Computed values

Formula	Space group	Theory	Result
Pt5Au3Ag2	#1	GGA-PBEsol	mean distance from Pt to its 12 nearest neighbours 2.816 Å
MnFePdNi3Pt2	#38	GGA-PBE	mean distance from Pt to its 12 nearest neighbours 2.656 Å
CoPdPtNi	#6	GGA-PBEsol	mean distance from Pt to its 12 nearest neighbours 2.618 Å; mean distance from Pd to its 12 nearest neighbours 2.631 Å